(10-14) MnCl2, reaction Mn(CH3COO)* + Cl* → Mn vacancy + MnCl(CH3COO)(g) at a top Mn atom (originally bonded to 5 Cl), 1.58 nm² surface cell / r²SCAN+rVV10 (remark: not checked against measurements) / desorption energy of the etch product 2.94 eV
the aqueous cleavage of the Si-N bond of Si(NH2)3-NH2 (a cluster model of silicon nitride) by water, 1 further explicit water, in pure water, an alternative to the lowest path found, associative path / PBE0-D3(BJ)/SMD//B3LYP-D4 (remark: this method missed its lab check; ωB97M-V's Si-N barriers are far below those from measured etch rates) / Gibbs energy barrier at 25 °C (largest rise from the reactants or any minimum reached first) 88.0 kJ/mol
hydroxylated monoclinic HfO2(-111), with 2.3 terminal OH and 2.3 bridging OH per nm², surface Hf atom (bonded to 6 O, and to O of the adsorbate; 1.6 Å below the adsorbate-free surface's top heavy atom) beside the adsorbed product of the step O-H* + Ir(acac)3 → O-Ir(acac)2* + Hacac, coverage 0.76 per nm² / r²SCAN ΔSCF on r²SCAN+rVV10 geometries (remark: its lab check passed, but had no case like this; its calibration, in a metal, may not carry over; the product may have lower forms; less sure for a transition metal in a compound) / core-level Hf 4f7/2 binding energy (from the vacuum level of the adsorbate-free surface, calibrated to one measured line) 21.45 eV
In-Ga-Zn oxide (amorphous, 1:3:6 metal atomic ratio), O atom (bonded to 1 In, 1 Ga and 2 Zn; 2.89 Å from the defect) at interstitial H (charge -1; as a hydroxyl; nearest metals Zn at 2.6 Å, Zn at 2.6 Å, Zn at 2.6 Å, Ga at 2.6 Å and Zn at 2.8 Å) / HSE06 on r²SCAN geometries (remark: such values missed their lab check; a learned potential made the glass; it may ionize in a larger cell; metals trap two of the electrons, and in HSE06 such forms are almost never as stable as charge +1; includes a lasting rearrangement of the glass) / quadrupole coupling C_Q of ¹⁷O 2.18 MHz
amorphous In-Ga oxide (In:Ga = 2:1), O atom (neighbours Ga at 1.90 Å (which has 4 O), In at 2.06 Å (4 O), In at 2.16 Å (5 O); 2.0 Å from the defect) at an O vacancy holding one H (charge -1; as H on metal; the missing O was bonded to 3 In and 1 Ga; nearest metals In at 1.9 Å, Ga at 2.1 Å, In at 2.1 Å, In at 2.6 Å and In at 3.3 Å) / r²SCAN (remark: not checked against measurements; a learned potential made the glass; the structure isn't a minimum in HSE06; it may ionize in a larger cell; metals trap two of the electrons, and in HSE06 such forms are almost never as stable as charge +1; without the cell's charged background, about 0.2 eV higher per unit of positive charge; with the core hole its sign may differ) / initial-state O 1s binding-energy shift (relative to its element's mean in the defect-free film) 0.35 eV / initial-state O 1s binding-energy shift (relative to the same atom without the defect) 0.60 eV
Cl substituting for Si at the coincidence interface of Si-terminated NiSi2(111) with O-terminated α-quartz SiO2(0001), one solute atom per 0.88 nm², matched at 7:4 surface cells, rotated by 19.1°, SiO2 strained by 2.4% and 2.4% / RPBE (remark: not checked against measurements; an idealized interface, with no sites tried inside the SiO2; the partner has distorted; the solute relaxes over 1 Å off that site) / segregation energy from a substitutional site in bulk NiSi2 (negative if bound) (most stable site) -2.98 eV
Ta substituting for Si at the (113) twin boundary in C54 TiSi2, 1.4 solute atoms per nm², with a the shortest axis and c the longest / GGA-PBEsol (remark: not checked against measurements) / segregation energy from the same sort of site in bulk TiSi2 (negative if bound) (most stable site) -1.97 eV
lone yttrium atom on a free-standing one-layer h-BN membrane with a 21.8° pentagon/heptagon tilt grain boundary of the N-N bonded type / r²SCAN+rVV10 (remark: this method missed its lab check; the highest hop lies on one face, not in the crossing) / energy relative to the free atom (at the transition state for passing through) -0.36 eV / energy relative to bulk Y (at the transition state for passing through) 3.98 eV / energy relative to an adatom on the pristine sheet (at the transition state for passing through) 0.26 eV
IrCl(CO)/IrSi(011) (b < a < c setting, Si-terminated) with 2.5 Cl/nm² preadsorbed, surface cell area 1.57 nm² / rev-vdW-DF2 (remark: an adsorbed state may be short-lived) / net Bader charge on the adsorbate -0.69 e / work function change on adsorption 0.15 eV / highest harmonic wavenumber of the adsorbate 2006 cm-1
reactant complex of the gas-phase abstraction ScCp2Cl + H → ScCp2 + HCl, spin-1/2 state / r²SCAN-D4//ωB97X-D3(BJ) (remark: not checked against measurements) / enthalpy at 298 K relative to the separated reactants -33.8 kJ/mol
amorphous In-Ga-Zn oxide (In:Ga:Zn = 4:1:1), O atom (bonded to 2 In and 1 Ga at 1.94 to 2.13 Å), defect-free, quenched sample 5 / HSE06 on r²SCAN geometries (remark: such values missed their lab check; a learned potential made the glass) / quadrupole coupling C_Q of ¹⁷O 6.09 MHz
In-Ga-Zn oxide (amorphous, 2:3:1 metal atomic ratio), Ga atom (bonded to 5 O at 1.83 to 2.08 Å), non-defective cell, melt-quench realization 6 / r²SCAN (remark: such values missed their lab check; a learned potential made the glass) / quadrupole coupling C_Q of ⁷¹Ga -26.3 MHz / field-gradient asymmetry η 0.32
4H-silicon carbide [P6_3mc], Ta interstitial, 4H polytype, charge +2, spin 1/2, about Cs symmetry, nucleus: Ta with 6 C at 2.03 to 2.50 Å and 5 Si at 2.26 to 2.51 Å, part of the defect and with the most spin / r²SCAN on HSE06 geometries / net spin on the atom (in its Voronoi cell) 0.374 electrons
aqueous cleavage of the Ti-N bond of Ti(OOH)(OH)2-NHTi(OH)3 (a cluster model of titanium nitride in peroxide) by HF2⁻, extra explicit waters: 3, etchant: 1 M, path: new group binds to the metal first / PBE0-D3(BJ)/SMD//B3LYP-D4 (remark: this method missed its lab check; a structure keeps a stray imaginary mode; rough, as its top isn't a saddle; the metal has fewer neighbors than in many solids, so may react far more easily than its film; the metal may hold too few waters; ωB97M-V's barriers on metals are below measured ones; forms with a further bridge, which can be much lower, were left out) / Gibbs energy barrier at 25 °C (largest rise from the reactants or any minimum reached first) 18.0 kJ/mol / log10 of the Eyring rate per bond in s⁻¹ (25 °C, 1 mol/L of etchant) 9.6
gaseous SbMe2Ph, name: dimethyl(phenyl)antimony / CCSD(T)//ωB97X-D3(BJ) (remark: not checked against measurements) / vertical ionization energy 8.36 eV / adiabatic ionization energy 7.73 eV
gaseous Co(vtms)(CO)(NO), name: carbonyl(nitrosyl)(vinyltrimethylsilane)cobalt / binary-encounter-Bethe (BEB) theory on G0W0 levels//ωB97X-D3(BJ) (remark: not checked against measurements; spin-contaminated) / peak total electron-impact ionization cross section 28.2 Å² / electron energy at the peak of the ionization cross section 82 eV